DFT results

Pd in place of one Mo atom 0.1 Å below the Mo/Si-terminated tetragonal MoSi2(110) surface; RPBE on rescaled rev-vdW-DF2 geometries (remark: the same calculation in rev-vdW-DF2 missed its lab check on pure metals); E_f(Pd_Mo) with respect to solid Pd and Mo -0.80 eV; energy of segregation from the corresponding site 4.6 Å deep to this site (negative if favorable) -2.86 eV
Rh in place of one Ti atom 4.6 Å below the Si/Ti-terminated C54-TiSi2(131) surface, axes a < b < c; rev-vdW-DF2 (remark: this method missed its lab check on pure metals); E_f(Rh_Ti) with respect to solid Rh and Ti 0.41 eV